Calculated properties

compound	space group	system	theory	result
Hf3TaO	Pm-3m	partner: Mg(0001)	r2SCAN	work of adhesion at the interface with Mg(0001) calculated with the r2SCAN functional 2.64 J/m2; ratio of work of adhesion to work of cohesion for the interface with Mg(0001) (DFT-r2SCAN) 2.16
Zr2BeB3	P6/mmm, #191	partner: Mg(0001)	r2SCAN	work of adhesion at the interface with Mg(0001) calculated with the r2SCAN functional 3.44 J/m2; ratio of work of adhesion to work of cohesion for the interface with Mg(0001) (DFT-r2SCAN) 2.82
Sc3MgO	P63/mmc, #194	-	r2SCAN	work of adhesion at the interface with Mg(0001) calculated with the r2SCAN functional 1.89 J/m2; ratio of work of adhesion to work of cohesion for the interface with Mg(0001) (DFT-r2SCAN) 1.55
YCuIn	P-62m, #189	-	r2SCAN	work of adhesion at the interface with Mg(0001) calculated with the r2SCAN functional 1.54 J/m2; ratio of work of adhesion to work of cohesion for the interface with Mg(0001) (DFT-r2SCAN) 1.26
Sc2B2O	R-3m, #166	partner: Mg(0001)	r2SCAN	work of adhesion at the interface with Mg(0001) calculated with the r2SCAN functional 1.99 J/m2; ratio of work of adhesion to work of cohesion for the interface with Mg(0001) (DFT-r2SCAN) 1.63
Ti3TaO	Pm-3m, #221	partner: Mg(0001), face: (1 1 1)	r2SCAN	work of adhesion at the interface with Mg(0001) calculated with the r2SCAN functional 2.49 J/m2